Simulation summary

r2SCAN gives Sc5B4N3 [P-3m1, No. 164] a formation energy of -1.52 eV/atom.
vdW-DF3-opt2 predicts that GaGeAsS [P-6m2] has a formation energy of -0.33 eV/atom.
r2SCAN gives BaB2C16 [Cmmm, No. 65] a formation energy of -0.11 eV/atom.
r2SCAN gives VBO4 [P21, No. 4] a formation energy of -2.49 eV/atom.